{"formula": "monoclinic TiHfN2", "sg": "P2/m, No. 10", "case": "H_i^0 defect, 24-site supercell", "xc": "rev-vdW-DF2", "DOS within ~0.4 eV of E_F [states/eV per atom]": 0.363}
{"formula": "orthorhombic TiZrSi4", "sg": "F222, No. 22", "xc": "DFT-PBEsol", "DOS within ~0.4 eV of E_F [states/eV per atom]": 0.343}
{"formula": "TaSiC2", "sg": "P3m1", "xc": "vdW-DF-cx", "remark": "doubtful", "DOS within ~0.4 eV of E_F [states/eV per atom]": 0.404}
{"formula": "rhombohedral Ni5Pt2", "sg": "R-3m, No. 166", "xc": "DFT-PBEsol", "DOS within ~0.4 eV of E_F [states/eV per atom]": 1.468, "DOS spin polarization near E_F [%]": -61.58, "largest on-site spin moment [μ_B]": 0.733}
{"formula": "tetragonal Ru2LaRbO6", "sg": "P4/mmm, No. 123", "case": "v_O^0 defect (site 1 of 3), 30-site supercell", "xc": "DFT-PBE", "DOS within ~0.4 eV of E_F [states/eV per atom]": 0.623, "DOS spin polarization near E_F [%]": -2.35}
{"formula": "WSiGe", "sg": "Cmmm", "case": "Sn substituting for Ge, 8.33% Sn", "xc": "DFT-PBE", "DOS within ~0.4 eV of E_F [states/eV per atom]": 0.196}
{"formula": "C14 Al2Hf", "sg": "P63/mmc, No. 194", "xc": "DFT-PBE", "DOS within ~0.4 eV of E_F [states/eV per atom]": 0.360}
{"formula": "hexagonal RhRu3", "sg": "P-6m2, No. 187", "case": "Au_Ru defect (next to 12 Ru), 16.7% Au doping, -0.5% biaxial strain in the (0001) plane", "xc": "DFT (r2SCAN)", "DOS within ~0.4 eV of E_F [states/eV per atom]": 1.028}
{"formula": "hexagonal tungsten mononitride", "sg": "P63mc, No. 186", "case": "(10-10) slab, 7.5-Å-thick slab", "xc": "DFT-PBEsol", "DOS within ~0.4 eV of E_F [states/eV per atom]": 0.575}
{"formula": "tetragonal potassium hexachlorotantalate(IV)", "sg": "I4/mmm, No. 139", "xc": "DFT (LDA)", "remark": "doubtful: the average over energy may be far from the value at the Fermi level itself, and can even change the other way", "DOS within ~0.4 eV of E_F [states/eV per atom]": 0.533}
{"formula": "rhombohedral Ta3HfC4", "sg": "R-3m, No. 166", "case": "Hf_Ta^0 defect (site 1 of 2), 32-site supercell", "xc": "optB88-vdW", "DOS within ~0.4 eV of E_F [states/eV per atom]": 0.286}
{"formula": "orthorhombic Al6TaTi", "sg": "Cmmm, No. 65", "case": "v_Ta^0 defect, 32-site supercell", "xc": "rSCAN", "DOS within ~0.4 eV of E_F [states/eV per atom]": 0.308}
{"formula": "NbWTi2O8", "sg": "Immm", "xc": "DFT-PBE", "remark": "doubtful: the average over energy may be far from the value at the Fermi level itself, and can even change the other way", "DOS within ~0.4 eV of E_F [states/eV per atom]": 0.497}
{"formula": "monoclinic HfTi2CN2", "sg": "C2, No. 5", "xc": "r2SCAN+SOC", "DOS within ~0.4 eV of E_F [states/eV per atom]": 0.345}
{"formula": "HfZrMo4", "sg": "F-43m", "case": "Cr substituting for Mo, 25% Cr", "xc": "DFT (r2SCAN)", "DOS within ~0.4 eV of E_F [states/eV per atom]": 0.609}
{"formula": "tetragonal Ti2ZrHfN4", "sg": "I4/mmm, No. 139", "case": "Pb_Hf defect, substituted fraction x = 1/4", "xc": "DFT-PBEsol", "DOS within ~0.4 eV of E_F [states/eV per atom]": 0.390}
{"formula": "tungsten(IV) telluride", "case": "v_W^0 defect in a sheet, 36-site supercell", "xc": "DFT-PBE", "DOS within ~0.4 eV of E_F [states/eV per atom]": 0.324}
{"formula": "MoAlB MAB phase", "sg": "Cmcm", "case": "Ga substituting for Al, 10% Ga", "xc": "DFT-PBEsol", "DOS within ~0.4 eV of E_F [states/eV per atom]": 0.225}
{"formula": "orthorhombic ruthenium diboride", "case": "C_i^0 defect, 24-site supercell", "xc": "DFT (r2SCAN)", "DOS within ~0.4 eV of E_F [states/eV per atom]": 0.249}
{"formula": "tetragonal GaAlCo2", "sg": "P4/mmm, No. 123", "xc": "DFT-PBE", "DOS within ~0.4 eV of E_F [states/eV per atom]": 0.521, "excess enthalpy over a mechanical mixture of Pm-3m CoGa and Pm-3m CoAl [meV atom⁻¹]": -0.421}
{"formula": "hexagonal TiCs2PCl", "sg": "P-6m2, No. 187", "case": "Se_P defect, substituted fraction x = 1/7", "xc": "DFT (r2SCAN)", "DOS within ~0.4 eV of E_F [states/eV per atom]": 0.502, "DOS spin polarization near E_F [%]": 73.51, "total spin magnetic moment of the cell [μ_B]": 14.14, "largest on-site spin moment [μ_B]": 1.511}
{"formula": "triclinic MoNbAs4", "sg": "P1, No. 1", "xc": "DFT (LDA)", "DOS within ~0.4 eV of E_F [states/eV per atom]": 0.409}
{"formula": "monoclinic GaB6As", "sg": "C2, No. 5", "case": "As_i^0 defect, 32-site supercell", "xc": "PBEsol+D3(BJ)", "DOS within ~0.4 eV of E_F [states/eV per atom]": 0.140}
{"formula": "tetragonal SnInAg2", "sg": "P4/mmm, No. 123", "case": "Al_Sn defect, 25% Al-doped", "xc": "AM05", "DOS within ~0.4 eV of E_F [states/eV per atom]": 0.349}